At the DD-PBE0 on HSE06 geometries level, a pair made of Hf at the Al position and Mg at the Al position in θ-Al2O3 (charge -1, spin 1/2, on the Al site with 6 O at a mean 1.93 Å and the Al site with 6 O at a mean 1.93 Å, about C1 symmetry, nucleus: Al with 4 O at 1.75 to 1.80 Å, 3.01 Å from the atom with the most spin) shows a quadrupole coupling constant C_Q(²⁷Al) of -5.69 MHz and a spin density integrated over the atom's Voronoi cell of 0.092 electrons.
According to DD-PBE0 on HSE06 geometries, a pair made of Ca at the Al position and Si at the Al position in wurtzite AlN (charge +1, spin 1/2, about C1 symmetry, nucleus: Al with 4 N at 1.86 to 1.90 Å, 1.9 Å from the atom with the most spin, the lower in isotropic coupling's size of 2 such) has a quadrupole coupling constant C_Q(²⁷Al) of 6.49 MHz and a spin density integrated over the atom's Voronoi cell of -0.004 electrons.